Computed values

interface of CdSe with CdSe1−xTex (x = 0.125) grown on CdSe0.9375Te0.0625(001) by HSE06 with spin–orbit coupling => electron barrier from the first layer into the second layer 0.0460 eV, hole barrier from the first layer into the second layer -0.177 eV, calculated E_g(first layer) 1.37 eV, calculated E_g(second layer) 1.24 eV
HfGe2 (Cmcm) by DFT (r2SCAN) => r²SCAN adhesion energy per unit area on zinc (0001) 1.02 J/m², specific interfacial energy in contact with zinc (0001) using the r2SCAN functional 0.57 J/m², wetting ratio with the zinc (0001) surface calculated using the r²SCAN meta-GGA 1.314
Mg3Nb6O11 (0001) covered by InF3 (01-12) by r2SCAN+rVV10 with HSE06 band edges => hole barrier from the film into the substrate -5.95 eV, electron barrier from the substrate into the film -0.693 eV
YF3 (101) covered by BiF3 (101) by r2SCAN+rVV10 => ideal work of separation 1.32 J/m², minimum interfacial distance 2.30 Å, interface dipole Δ 0.0917 eV
Fm-3m Pd(111) on P4/nmm LaCuOSe(102), fit 3 by r2SCAN+rVV10 => minimum interfacial distance 2.11 Å, interface dipole Δ 1.54 eV
Pnma PtSi(011) on P63mc CdS(10-10) by r2SCAN+rVV10 => minimum interfacial distance 2.20 Å, interface dipole Δ 0.676 eV
In (101) deposited on YOF (0001) by r2SCAN+rVV10 with HSE06 band edges => barrier height Φ_Bn 2.77 eV
P4mm PbTiO3(100) on Fd-3m Ge(100) by r2SCAN+rVV10 with HSE06 band edges => hole barrier from the film into the substrate -2.41 eV, electron barrier from the substrate into the film -0.220 eV
R-3c Cr2O3(01-12) on Fd-3m Si(110), fit 2 by r2SCAN+rVV10 with HSE06 band edges => hole barrier from the film into the substrate -2.44 eV, electron barrier from the substrate into the film 0.987 eV
ZnO2H2 (010) covered by Al (111) by r2SCAN+rVV10 => minimum interfacial distance 1.88 Å, interface dipole Δ 0.178 eV
ZnCr2O4 (111) covered by MgAl2C2 (0001) by r2SCAN+rVV10 with HSE06 band edges => hole barrier from the film into the substrate 1.48 eV, electron barrier from the substrate into the film -0.247 eV
hexagonal MoTe2 (0001) covered by AgAlSe2 (101) by r2SCAN+rVV10 => ideal work of separation 0.267 J/m², minimum interfacial distance 3.02 Å, interface dipole Δ 0.339 eV
LaOBr on BiOBr by HSE06 with r2SCAN's spin-orbit shift => calculated E_g(bottom layer) 3.08 eV, calculated E_g(top layer) 5.54 eV
P4/nmm LaSF(001) on P-3m1 CaI2(0001) by r2SCAN+rVV10 => ideal work of separation 0.230 J/m², minimum interfacial distance 3.79 Å, interface dipole Δ 0.460 eV
Si (100) covered by RbGeI3 (100) by r2SCAN+rVV10 with HSE06 band edges => hole barrier from the film into the substrate 1.00 eV, electron barrier from the substrate into the film 0.245 eV
InP (110) covered by SrBi2O4 (100) by r2SCAN+rVV10 with HSE06 band edges => hole barrier from the film into the substrate -1.75 eV, electron barrier from the substrate into the film 0.406 eV
interface of Ge with In0.4375Ga0.5625As0.5P0.5 grown on Ge(110) by HSE06 with spin–orbit coupling => hole barrier from the first layer into the second layer 0.645 eV, calculated E_g(first layer) 0.716 eV, calculated E_g(second layer) 1.38 eV
YZn (111) contact to B (10-11) by r2SCAN+rVV10 with HSE06 band edges (remark: this method failed a lab check: a barrier's change between two metals on one substrate) => barrier height Φ_Bn 0.911 eV, barrier height Φ_Bp 1.14 eV
monolayer PtS2 stacked on monolayer InSe by r2SCAN+rVV10 with HSE06 band edges (remark: this method failed a lab check: barrier for holes) => hole barrier from the bottom layer into the top layer 0.407 eV
KNdS2 (10-14) covered by cubic ZnS (110) by r2SCAN+rVV10 => ideal work of separation 0.426 J/m², minimum interfacial distance 2.36 Å, interface dipole Δ 1.25 eV
CdTe (110) covered by AgGaSe2 (101) by r2SCAN+rVV10 with HSE06 band edges => hole barrier from the film into the substrate -0.405 eV, electron barrier from the substrate into the film -0.307 eV
Pd (111) deposited on MgO (001) by r2SCAN+rVV10 => vertical distance across the interface 2.61 Å
SnO2 (100) covered by trigonal Pr2O3 (0001), coincidence cell 3 by r2SCAN+rVV10 => ideal work of separation 1.74 J/m², minimum interfacial distance 1.97 Å, interface dipole Δ -2.24 eV
SrTa2O6 (100) covered by GaAs (110) by r2SCAN+rVV10 with HSE06 band edges => hole barrier from the film into the substrate 4.40 eV, electron barrier from the substrate into the film 0.905 eV
4H-SiC channel with an a-Sc0.6Hf0.4O1.7 dielectric by DFT (r2SCAN) (remark: a learned potential made the glass) => mass density of the insulator 5.95 g/cc, gate dielectric optical permittivity ε_opt 4.08
monolayer Mg(OH)2 stacked on monolayer SbI3 by r2SCAN+rVV10 with HSE06 band edges => electron barrier from the bottom layer into the top layer 3.02 eV
HoTe (100) covered by In (110) by r2SCAN+rVV10 => ideal work of separation 0.979 J/m², minimum interfacial distance 3.11 Å, Φ(film) − Φ(substrate) 0.843 eV
WP2 (021) contact to ZnSiAs2 (100) by r2SCAN+rVV10 with HSE06 band edges (remark: this method failed a lab check: a barrier's change between two metals on one substrate) => barrier height Φ_Bn 0.921 eV, barrier height Φ_Bp 0.773 eV
zinc-blende BN (110) covered by CaTe (100) by r2SCAN+rVV10 with HSE06 band edges => hole barrier from the film into the substrate 2.96 eV, electron barrier from the substrate into the film -0.812 eV
La2Zr2O7 (110) covered by Cu3VS4 (110) by r2SCAN+rVV10 with HSE06 band edges => hole barrier from the film into the substrate 2.15 eV, electron barrier from the substrate into the film -1.40 eV
P63/mmc Mg(0001) on F-43m ZnS(110) by r2SCAN+rVV10 with HSE06 band edges (remark: this method failed a lab check: a barrier's change between two metals on one substrate) => barrier height Φ_Bn 1.20 eV, barrier height Φ_Bp 2.21 eV [measured: Mg on ZnS: Schottky barrier for electrons = 0.82 eV (300 K, n-type, highest reported value)]
8H-zinc(II) sulfide by an estimate of the branch point (r2SCAN) => charge neutrality level above the VBM 1.54 eV